Calculated properties

monolayer NbOCl<sub>2</sub> in the NbOI<sub>2</sub> structure, biaxial strain ε = +1%, relaxation started from a polar configuration by DFT (r2SCAN) (remark: not checked against measurements) → calculated bandgap 1.18 eV
cubic yttrium oxide in Ia-3, #206, H<sub>i</sub>–N<sub>O</sub> pair, lowest-energy structure taken separately for each charge by DD-r2SCAN (remark: the pair may not be bound; the supercell may bias an open shell's anisotropy; not checked against measurements) → minimum dE_f/dε over defect orientations for biaxial tensile strain in the (001) plane, q = +3, E<sub>F</sub> at the VBM -182 meV/%, maximum dE_f/dε over defect orientations for biaxial tensile strain in the (001) plane, q = +3, E<sub>F</sub> at the VBM 2 meV/%, strain derivative of the defect formation energy for uniaxial stress along [110] (tensile strain positive), charge state +3, E<sub>F</sub> at the VBM, minimum over defect orientations -87 meV/%, strain coefficient of the formation energy (tension positive) for uniaxial loading along [110] with free lateral relaxation, most positive over orientations, charge +3, Fermi level at E<sub>V</sub> 23 meV/%
methylated amorphous SiO2 (a model of SiOCH), with 2.8 Si-CH3 and 1.4 OH per nm², carrying the product of O-H* + WF6 → O-WF5* + HF, reaction WF5* + H2 → WHF4* + HF, 1.45 nm² cell by ωB97M-V//r2SCAN+rVV10 (remark: not checked against measurements; one patch of a glass that a learned potential made; the slab may have a lower form) → ΔE‡ (from the adsorbed state) 1.85 eV, saddle-point energy relative to the isolated reactants 1.75 eV, energy change of reaction from isolated reactants to adsorbed products 1.10 eV, reaction energy from the separated reactants to the separated products 1.43 eV, by-product desorption energy 0.33 eV
layered hexagonal (held flat) GaN with Ca on 25% of the cation sites and Ti on 25% of the cation sites, stress-free, one quasi-random Ga24Ca12Ti12N48 cell by r2SCAN+rVV10 (remark: not checked against measurements) → a-axis length 3.531 Å, lattice constant c 4.579 Å
chlorinated monoclinic HfO2(-111), with 2.3 terminal Cl and 6.9 bridging Cl per nm², surface Cl atom (bonded to 3 Hf; 1.0 Å below the surface's top heavy atom; one of 3 alike) by PBEsol ΔSCF on r2SCAN+rVV10 geometries (remark: its lab check passed, but had no case like this) → Cl 2p3/2 ionization potential (IP, relative to vacuum, aligned to one experimental line) 206.04 eV
bilayer of α-In2Se3-type Ga2S3 (fourfold side down) in AbBcA AcCbA stacking, stacking listed bottom to top, anions in uppercase by HSE06-D3(BJ) on r2SCAN+rVV10 geometries (remark: not checked against measurements) → electrostatic potential difference (vacuum above minus vacuum below) -3316.7 mV
YAuGe in P6<sub>3</sub>mc, #186, after r2SCAN structural relaxation by LAK + Boltzmann transport with a constant mean free path (remark: the same calculation in r2SCAN missed its lab check; the mean Hall coefficient's sign depends on the scattering that is assumed; so anisotropic that a polycrystal's value can lie far from the mean) → 295 K ordinary Hall coeff. (low field, B along a, − for electrons, + for holes) -31.4 ×10⁻¹⁰ m³/C, ordinary Hall coefficient R<sub>0</sub> in the low-field limit (T = 295 K, H ∥ c, negative for electrons) 10.3 ×10⁻¹⁰ m³/C, directionally averaged low-field Hall coefficient R<sub>0</sub> at T = 295 K -17.5 ×10⁻¹⁰ m³/C
α-quartz germanium dioxide in P3<sub>1</sub>21, #152, point defect Ru<sub>Ge</sub> by DD-RSH-CAM → 300 K emission peak width (FWHM) for capture of a CBM electron by the +1 charge state 0.80 eV
Mo(110), with half a layer of O in threefold hollows (2×1), O atom (bonded to C) of intact adsorbed CO, coverage 0.89 per nm² by RPBE ΔSCF on r2SCAN+rVV10 geometries → O 1s BE (vs. E<sub>F</sub>, one-point calibration to experiment) 531.34 eV
oxidation of the Ge–Si bond in Ge(OSiH<sub>3</sub>)(SiH<sub>3</sub>)<sub>2</sub>-SiH<sub>3</sub> (a cluster model of SiGe beneath its native oxide) by HO<sub>2</sub>⁻ in aqueous solution, reactants plus 3 explicit H2O, etchant conc. 1 M, multistep oxidative route by ωB97M-V/SMD//B3LYP-D4 (remark: this method missed its lab check; no saddle was found, so a constrained structure stands in for it) → first transition-state free energy referenced to the reactants at infinite separation (germanium–oxygen bond formation, 25 °C) 18.3 kJ mol⁻¹
fcc Rh(111) / 7 atomic planes of Ta-terminated WC-type TaN(0001) / fcc Rh(111) junction, films in order from the bottom, supercell of 16/13/16 surface cells, strained ≤ 1% to match, close-packed rows of each film at 14° then 14° to those of the film below, lower and upper leads as twin variants by LAK + Landauer transport (remark: the same calculation in r2SCAN missed its lab check on sharp joins of pure metals; an idealized interface; tunneling, so only an order of magnitude) → areal resistance 49.7 fΩ m², mean electron reflection probability 99.1 %, specific Landauer conductance (per unit area) 0.01994 ×10¹⁵ S/m²
indium phosphide, point defect C<sub>P</sub>, lowest-energy structure taken separately for each charge by hybrid DFT (HSE06) → one third of the trace of the isotropic elastic dipole tensor, Tr(P)/3, in the -1 charge state with the Fermi energy at the valence-band edge (positive if the defect expands the lattice) -9.7 eV
α-cobalt, point defect Sn<sub>Co</sub> by RPBE (remark: this method missed its lab check) → lowest eigenvalue of the elastic dipole tensor (positive for lattice expansion) 10.5 eV, P<sub>2</sub>, elastic dipole tensor eigenvalue with P<sub>1</sub> ≤ P<sub>2</sub> ≤ P<sub>3</sub> (positive for expansion) 10.5 eV, largest principal value of the elastic dipole tensor (positive for lattice expansion) 11.6 eV
Pb2ZrTiO6 in R3m, Ce on Pb's site, on the 3a site with 9 O neighbours at a mean 2.77 Å, in the growth that favours it most, with chemical potentials relative to the elements of -6.18 eV for Ce and 0 eV for Pb by r2SCAN with HSE06 band edges (remark: not checked against measurements) → formation energy (charge +2, Fermi level at VBM) -3.22 eV, formation energy (charge +1, Fermi level at VBM) -1.62 eV, midgap formation energy 0.32 eV
the gas-phase oxidative addition MoCp2 + SiH2Cl2 → Mo(SiH2Cl)Cp2Cl by PBE0-D3(BJ)//ωB97X-D3(BJ) (remark: the same calculation in ωB97M-V missed its lab check on activation energies; spin-contaminated) → activation enthalpy at 298 K relative to the separated reactants on the singlet surface 26.0 kJ mol⁻¹
gas-phase dissociative ionization e⁻ + Ta(vinyl)Cl4 → TaCl4 + C2H3⁺ + 2 e⁻ by PBE0-D3(BJ)//ωB97X-D3(BJ) (remark: not checked against measurements) → E<sub>th</sub> (thermochemical, 0 K) 11.39 eV
initially bare wurtzite ZnO(10-10), after adsorbing 0.7 HCl per nm², 1.34 nm² cell by r2SCAN+rVV10 → E<sub>vac</sub>(modified) − E<sub>vac</sub>(unmodified), each relative to the potential deep in the slab 0.11 eV
non-crystalline In–Ga–Zn oxide with [In]:[Ga]:[Zn] = 4:1:1, O atom (neighbours Ga at 1.85 Å (which has 4 O), In at 2.16 Å (6 O), In at 2.16 Å (5 O); 2.09 Å from the defect) at an O vacancy (charge +2; the missing O was bonded to 2 In and 1 Ga; nearest metals In at 2.1 Å, In at 2.2 Å, Ga at 2.2 Å, In at 3.2 Å and In at 3.9 Å) by r2SCAN ΔSCF (remark: not checked against measurements; a learned potential made the glass; without the cell's charged background, about 0.2 eV higher per unit of positive charge) → ΔBE(O 1s) relative to the O mean in the defect-free film 0.56 eV
unsupported 6-cation-layer (010) slab cleaved from ferroelectric o-Hf<sub>0.5</sub>Zr<sub>0.5</sub>O<sub>2</sub> (Pca21), -1.5% in-plane biaxial strain, no adsorbates, polar axis along [001], Hf and Zr on alternating planes by PBEsol on r2SCAN+rVV10 geometries (remark: not checked against measurements) → surface energy σ (mean of both faces, relative to the equally strained crystal) 1.88 J/m^2, relative energy (unstrained monoclinic P21/c bulk taken as zero) 575.0 meV per cation, bulk energy change from the unstrained monoclinic (P21/c) phase to the parent crystal at the slab's strain 71.2 meV per cation, magnitude of the vacuum-level offset between the two faces 0.00 eV
amorphous In-Ga-Zn oxide (In:Ga:Zn = 10:1:1), O atom (bonded to 3 In; 2.86 Å from the defect) at an O vacancy holding one H (charge -1; as H on metal; the missing O was bonded to 3 In; nearest metals In at 2.1 Å, In at 2.2 Å, In at 2.4 Å, Ga at 2.9 Å and In at 3.5 Å) by LAK on r2SCAN geometries (remark: such values missed their lab check; a learned potential made the glass; it may ionize in a larger cell; metals trap two of the electrons, and in HSE06 such forms are almost never as stable as charge +1; includes a lasting rearrangement of the glass) → ¹⁷O quadrupole coupling C_Q (eQV_zz/h) 5.48 MHz
non-crystalline In–Ga–Zn oxide with [In]:[Ga]:[Zn] = 2:3:1, O atom (neighbours Ga at 1.81 Å (which has 4 O), Ga at 1.87 Å (3 O), In at 2.24 Å (5 O); 2.45 Å from the defect) at an O vacancy holding one H (charge +1; as H on metal; the missing O was bonded to 2 In and 1 Ga; nearest metals Ga at 1.7 Å, In at 2.1 Å, In at 3.3 Å, In at 3.5 Å and Ga at 3.6 Å) by HSE06 on r2SCAN geometries (remark: such values missed their lab check; a learned potential made the glass) → ¹⁷O quadrupole coupling C_Q (eQV_zz/h) 5.71 MHz, quadrupole asymmetry parameter η 0.38
a-WO<sub>3</sub> with 4.1 OH/nm² (W native oxide model), reaction O-H* + Hf(MeCp)2Me(OMe) → O-Hf(MeCp)2(OMe)* + CH4 (Hf(MeCp)2Me(OMe) = methoxo(methyl)bis(methylcyclopentadienyl)hafnium), in-plane cell area 1.46 nm², pressure of the gas 10 Pa by transition-state theory on r2SCAN+rVV10 (remark: this method missed its lab check on sticking probabilities; an approximate top, which may be no true saddle; one patch of a glass that a learned potential made) → log10 of the net rate per site in s⁻¹ at 150 °C, ignoring competing reactions 4.1, log10 of the net rate per site in s⁻¹ at 250 °C, ignoring competing reactions 4.1, log10 of the net rate per site in s⁻¹ at 350 °C, ignoring competing reactions 3.9, log10 of the net rate per site in s⁻¹ at 450 °C, ignoring competing reactions 3.4
hydrogenated amorphous silicon carbide (SiC:H) with 42% H (modelled as Si40C44H60), one HCl molecule, at one cell's bottleneck, in a ring of 9 Si and 9 C atoms, centred 1.59 Å from the nearest atom of the undisturbed glass, closest contact H to H 1.17 Å by rev-vdW-DF2 on r2SCAN+rVV10 geometries (remark: not checked against measurements; the glass is a bond-switching model; for the intact gas, which may also react with the glass; a lower path may be missing) → bottleneck energy of the easiest permeation path through the glass, relative to the permeant in vacuum 2.67 eV, energy barrier for diffusion along the easiest path through the glass (highest point minus lowest-energy site) 2.85 eV
Fe-doped monoclinic HfO<sub>2</sub> (P21/c) with Fe on 18.8% of cation sites and charge-compensating vacancies on 4.69% of O sites, fully relaxed, single Hf<sub>26</sub>Fe<sub>6</sub>O<sub>61</sub> SQS by DFT (r2SCAN) (remark: not checked against measurements) → smallest of the three pseudocubic lattice parameters 5.111 Å, intermediate pseudocubic lattice parameter 5.122 Å, length of the longest pseudocubic cell edge 5.282 Å
[WO<sub>2</sub>(C<sub>2</sub>H<sub>4</sub>O<sub>2</sub>)(OH)<sub>2</sub>(H<sub>2</sub>O)](aq) + C<sub>2</sub>H<sub>4</sub>O<sub>2</sub>(aq) = [WO<sub>2</sub>(C<sub>2</sub>H<sub>4</sub>O<sub>2</sub>)<sub>2</sub>(OH)<sub>2</sub>](aq) + H<sub>2</sub>O, ligand, in any protonation state: acetate by PBE0-D3(BJ)/SMD//B3LYP-D4 with 12 explicit outer waters (remark: not checked against measurements, and ωB97M-V/SMD's mean absolute error on binding constants is 1.8 log units) → log K at 25 °C -2.1
splitting in aqueous solution, by the F⁻ anion with the NH<sub>4</sub>⁺ cation, of the Si–N bond in the Si(OH)<sub>3</sub>-NH<sub>2</sub> cluster used to model silicon nitride, associative mechanism, 3 additional explicit waters, preformed etchant complex at 1 mol/L by r2SCAN-D4/SMD//B3LYP-D4 (remark: this method missed its lab check; ωB97M-V's Si-N barriers are far below those from measured etch rates) → activation free energy at 25 °C (largest rise from the reactants or any earlier minimum) 29.9 kJ mol⁻¹, log₁₀(k<sub>TST</sub>/s⁻¹) per bond (25 °C, [preassociated etchant] = 1 M) 7.6
gas-phase dissociation GeH2(tBu)⁻ → GeH(tBu) + H⁻ by ωB97M-V//ωB97X-D3(BJ) (remark: not checked against measurements) → dissociation energy D_0 3.19 eV
beta-silicon nitride, P<sub>Si</sub>–O<sub>N</sub> pair, charge +1, spin 1/2, on the N site with 3 Si at a mean 1.73 Å, about Cs symmetry, nucleus: Si with 4 N at 1.70 to 1.78 Å, 2.89 Å from the atom with the most spin, mean of 2 alike by PBEsol on HSE06 geometries (remark: this charge is never the stable one) → spin density integrated over the atom's Voronoi cell 0.003 electrons
clean Ru(0001), tetrakis(dimethylamido)hafnium adsorbed on a full inhibitor layer of methanesulfonic acid (bound by MeSO3H → CH3SO3* + ½ H2; 5.7 per nm²), simulation cell cross-section 1.57 nm² by r2SCAN+rVV10 → nearest molecule-to-inhibitor H-H distance 2.20 Å, elevation of the precursor's Hf above the highest non-hydrogen atom of the undisturbed layer 3.8 Å, net QTAIM (Bader) charge of the adsorbed species 0.01 e
aqueous-phase Si–F bond cleavage by H2O in a Si(SiH<sub>3</sub>)<sub>3</sub>–F cluster representing silicon after halogen etching, associative pathway in pure water, 3 extra explicit H2O by DLPNO-CCSD(T)/CBS//B3LYP-D4 plus ωB97M-V/SMD solvation (remark: this method missed its lab check; in ωB97M-V/SMD it lies below a neighboring minimum, so is no barrier from that side) → Gibbs free energy of the first transition state (Si-O bond formation and 2 H transfers) relative to the separated reactants at 25 °C 92.7 kJ mol⁻¹
rutile titanium dioxide in P4<sub>2</sub>/mnm, #136, V<sub>Ti</sub>–V<sub>O</sub> pair, charge -1, spin 1/2, about C1 symmetry, nucleus: Ti with 6 O at 1.84 to 2.15 Å, 3.23 Å from the atom with the most spin by hybrid DFT (HSE06) (remark: this charge is never the stable one) → ⁴⁷Ti isotropic hyperfine coupling constant 0.67 MHz, anisotropic HFCC b(⁴⁷Ti) in A∥ = A<sub>iso</sub> + 2b -0.13 MHz, nuclear quadrupole coupling constant C<sub>Q</sub> of ⁴⁷Ti -13.9 MHz, η 0.41, spin density integrated over the atom's Voronoi cell -0.001 electrons, atomic d spin population ρ<sub>d</sub> (PAW sphere) -0.001 electrons
gas-phase dissociative electron attachment e⁻ + PH2(SiMe3) → PH(SiMe3) + H⁻ by PBE0-D3(BJ)//ωB97X-D3(BJ) (remark: not checked against measurements) → E<sub>th</sub> (thermochemical, 0 K) 2.77 eV